DFT results

compound, case, method, remark, result
pristine TiN(100) after an uptake of 11.2 F atoms nm⁻², "recoil ejection of F from the surface, kick along the outward normal to the F atom, which has 1 F-Ti bond to the surface and is outermost, 0.71 nm² cell at 0 K", PBEsol on r²SCAN geometries, not checked against measurements, frozen-atom removal energy (to take neutral F far away with every atom frozen) 5.83 eV
Cl-covered Si(111) with one Cl adsorbed on each first-layer Si atom, "recoil ejection of SiCl from the surface, kick 25° from the outward normal at a random open azimuth to the group SiCl as a whole, which has 3 Si-Si bonds to the surface and whose Si lies 2.06 Å below the highest atom, 1.15 nm² cell at 0 K", r²SCAN+rVV10 on r²SCAN geometries, the same calculation in r2SCAN missed its lab check on differences between elements' cohesive energies, frozen-atom removal energy (to take neutral SiCl far away with every atom frozen) 6.44 eV
α-quartz SiO2(0001) with 9.7 geminal silanols per nm², "recoil ejection of OH from the surface, kick along the outward normal to the group OH as a whole, which has 1 O-Si bond to the surface and whose O lies 0.01 Å below the highest atom, 1.44 nm² cell at 0 K", HSE06 on r²SCAN geometries, not checked against measurements, frozen-atom removal energy (to take neutral OH far away with every atom frozen) 6.30 eV
(100) face of NbN with no adsorbed species, "recoil ejection of N from the surface, kick along the outward normal to the N atom, which has 5 N-Nb bonds to the surface and is outermost, 0.78 nm² cell at 0 K", RPBE on r²SCAN geometries, not checked against measurements, frozen-atom removal energy (to take neutral N far away with every atom frozen) 6.89 eV
"Si0.5Ge0.5(100)-(2×1), with one H on each dimer atom, then modified (added HF: 0.8 per nm²)", "recoil ejection of GeH2 from the surface, kick along the outward normal to the group GeH2 as a whole, which has 1 Ge-Si and 1 Ge-Ge bonds to the surface and whose Ge lies 1.38 Å below the highest atom, 1.22 nm² cell at 0 K", DFT (r2SCAN), not checked against measurements, frozen-atom removal energy (to take neutral GeH2 far away with every atom frozen) 4.33 eV
bare monoclinic ZrO2(-111), "recoil ejection of O from the surface, kick along the outward normal to the O atom, which has 3 O-Zr bonds to the surface and lies 0.45 Å below the highest atom, 1.33 nm² cell at 0 K", HSE06 on r²SCAN geometries, not checked against measurements, frozen-atom removal energy (to take neutral O far away with every atom frozen) 9.09 eV
"amorphous Si2N2O with 1.7 NH2, 3.4 OH and 3.4 NH per nm²", "recoil ejection of NH2 from the surface, kick along the outward normal to the group NH2 as a whole, which has 1 N-Si bond to the surface and whose N lies 0.66 Å below the highest atom, 1.18 nm² cell at 0 K", DFT (r2SCAN), not checked against measurements; a learned potential made the glass, frozen-atom removal energy (to take neutral NH2 far away with every atom frozen) 4.97 eV
bare β-Si3N4(10-10), "recoil ejection of N from the surface, kick along the outward normal to the N atom, which has 2 N-Si bonds to the surface and is outermost, 1.32 nm² cell at 0 K", r²SCAN+rVV10 on r²SCAN geometries, not checked against measurements, frozen-atom removal energy (to take neutral N far away with every atom frozen) 8.01 eV
"monolayer of MoS2, then modified (S replaced by O: 2.9 per nm²)", "recoil ejection of MoO from the surface, kick along the outward normal to the group MoO as a whole with ligands that it shared with its neighbours, which has 4 Mo-S, 1 Mo-O and 2 O-Mo bonds to the surface and whose Mo lies 1.66 Å below the highest atom, 1.40 nm² cell at 0 K", HSE06 on r²SCAN geometries, not checked against measurements, frozen-atom removal energy (to take neutral MoO far away with every atom frozen) 15.38 eV
"diamond(111), with one H on each top C atom", "recoil ejection of CH from the surface, kick along the outward normal to the group CH as a whole, which has 3 C-C bonds to the surface and whose C lies 1.10 Å below the highest atom, 0.88 nm² cell at 0 K", PBEsol on r²SCAN geometries, the same calculation in r2SCAN missed its lab check on differences between elements' cohesive energies, frozen-atom removal energy (to take neutral CH far away with every atom frozen) 12.44 eV